Simulation summary

[PBEsol on rescaled r2SCAN geometries (VASP)] GaP (F-43m, #216), nitrogen on a phosphorus site at a coherent twin boundary (CTB) on (111), rotational twin, q = 0, referenced to the corresponding bulk site (remark: not checked against measurements): site energy (1.2 Å from the fault's middle towards the cation face, in hexagonal stacking) = 0.006 eV, site energy (2.0 Å from the fault's middle towards the anion face, in cubic stacking) = 0.017 eV, site energy (5.1 Å from the fault's middle towards the anion face, in cubic stacking) = 0.000 eV
[DFT-PBEsol] Mo (Im-3m, #229), Pb impurity on the (110) surface, referenced to substitutional Pb on a mid-terrace Mo site in the topmost layer, unreconstructed stepped (5 4 -1) with 11.5 Å terraces and step edges parallel to [1-11], one Pb every 8.1 Å along the step direction (remark: not checked against measurements): site energy (in place of a step-edge Mo atom) = -0.29 eV, site energy (attached to the step as an adatom, with the extra Mo atom at the bulk's energy) = -0.27 eV, site energy (as an adatom on the terrace, with the extra Mo atom at the bulk's energy) = 0.45 eV
[PBEsol on rescaled r2SCAN geometries (VASP)] BAs (F-43m, #216), titanium on a boron site at a coherent twin boundary (CTB) on (111), polar rotation twin boundary, defect charge +1, with respect to the same defect in the bulk on the lower-energy side (remark: not checked against measurements; uncertain by about 0.005 eV from the potential step across the fault): site energy (1.1 Å from the fault's middle towards the anion face, in hexagonal stacking) = 0.125 eV, site energy (1.7 Å from the fault's middle towards the cation face, in cubic stacking) = -0.238 eV
[r2SCAN (VASP)] AlN (F-43m), interstitial Li at the intrinsic stacking fault on (111), charge +1, relative to its lowest site in the bulk on the polar fault's lower-energy side (remark: not checked against measurements; uncertain by about 0.02 eV from the potential step across the fault): site energy (13.5 Å from the fault's middle towards the cation face, beside 4 Al and 6 N) = 1.559 eV, site energy (13.6 Å from the fault's middle towards the anion face, beside 4 N) = 0.520 eV
[RPBE on rescaled r2SCAN geometries (VASP)] Ag (Fm-3m), Si on Ag's site at the coherent twin boundary on (111), relative to its site in the bulk (remark: not checked against measurements): site energy (0.0 Å from the fault's middle, in hexagonal stacking) = -0.017 eV, site energy (2.4 Å from the fault's middle, in cubic stacking) = 0.000 eV
[RPBE on rescaled r2SCAN geometries (VASP)] Au (Fm-3m), Sc on Au's site at the coherent twin boundary on (111), relative to its site in the bulk (remark: not checked against measurements): site energy (0.0 Å from the fault's middle, in hexagonal stacking) = 0.020 eV, site energy (2.4 Å from the fault's middle, in cubic stacking) = -0.008 eV
[PBEsol on rescaled r2SCAN geometries (VASP)] InP (F-43m, #216), He interstitial at the (111) CTB, rotation-type twin, q=0, relative to the lowest-energy bulk site (remark: not checked against measurements): site energy (0.1 Å from the fault's middle towards the anion face, beside 3 In and 3 P) = -0.168 eV
[HSE06 on r2SCAN geometries (VASP)] InSb (F-43m, #216), oxygen replacing antimony at the intrinsic stacking fault on the (111) plane, net charge +1, measured from its energy in the bulk on whichever side of the polar fault is lower in energy (remark: not checked against measurements; the reference site may not be converged; uncertain by about 0.005 eV from the potential step across the fault): site energy (0.5 Å from the fault's middle towards the anion face, in hexagonal stacking) = -0.065 eV, site energy (3.3 Å from the fault's middle towards the cation face, in hexagonal stacking) = -0.048 eV